PBEsol + Landauer transport predicts that O interstitial at the asymmetric 64° (8 -9 1 12)/(3 2 -5 -18) grain boundary in hcp Ru (MLIP stability rank 47/159 (rank 1 most stable), solute coverage 0.8 atoms/nm²) (remark: the same calculation in r2SCAN missed its lab check on pure metals' clean boundaries) has an increase in resistance-area product over the clean boundary of 0.023 fΩ m², a RA of 0.714 fΩ m², a mean probability of electron backscattering into the (8 -9 1 12) grain for incidence from that grain of 54.2 %, a mean probability of electron backscattering into the (3 2 -5 -18) grain for incidence from that grain of 56.0 % and a ballistic Landauer conductance per unit area of 0.7711 ×10¹⁵ S/m².

r2SCAN + Landauer transport gives W at the Σ3 (112)[1-10] symmetric tilt grain boundary (coherent twin) in bcc Mo (substituting for Mo, 1.37 solute atoms per nm²) (remark: this method missed its lab check on pure metals' clean boundaries; the solute hardly binds there; the solute's site lies off the boundary plane; may not be converged) an increase in resistance-area product over the clean boundary of 0.007 fΩ m², a RA of 0.668 fΩ m², an average electron reflection coefficient of 44.5 % and a ballistic Landauer conductance per unit area of 0.6663 ×10¹⁵ S/m².

LAK + Landauer transport gives the CsCl-type RuAl Σ3 (112)[1-10] symmetric tilt boundary with Cu replacing Ru (solute coverage 4.59 atoms/nm²) (remark: the same calculation in r2SCAN missed its lab check on pure metals' clean boundaries; the solute changed the boundary's structure; may not be converged) an increase in resistance-area product over the clean boundary of 0.712 fΩ m², a RA of 1.41 fΩ m², an average electron reflection coefficient of 65.8 % and a ballistic Landauer conductance per unit area of 0.4669 ×10¹⁵ S/m².

PBEsol + Landauer transport predicts that N impurity at the fcc Rh Σ9 (221)[1-10] symmetric tilt GB (at interstitial sites, 4.62 atoms nm⁻² of solute) (remark: the same calculation in r2SCAN missed its lab check on pure metals' clean boundaries; may not be converged) has an increase in resistance-area product over the clean boundary of 0.144 fΩ m², a RA of 0.552 fΩ m², an average electron reflection coefficient of 55.3 % and a ballistic Landauer conductance per unit area of 1.003 ×10¹⁵ S/m².